Calculated properties

pristine W(110), reaction Mo(cht)(CO)3 → Mo(cht)(CO)2* + CO* (Mo(cht)(CO)3 = tricarbonyl(cycloheptatriene)molybdenum) at a full inhibitor layer of acetylacetone (enol) (bound by Hacac → C5H7O2* + ½ H2; 2.7 per nm²), 1.48 nm² cell
functional: r2SCAN+rVV10
remark: not checked against measurements; other bonds change too
reaction energy (from the separated reactants to the adsorbed products): -0.70 eV

hydrogenated silicon nitride glass (SiN:H, H atomic fraction 20%) represented by Si44N62H26, one N2 molecule, at one cell's lowest site, centred 2.23 Å from the nearest atom of the undisturbed glass, closest contact N to H 2.23 Å
functional: r2SCAN on r2SCAN+rVV10 geometries
remark: not checked against measurements; the glass is a bond-switching model; for the intact gas, which may also react with the glass
solution energy (from the free gas, negative if bound): 0.40 eV